r2SCAN gives La2N4U in Pbam, orthorhombic a VB1–VB2 splitting of 0.00 eV.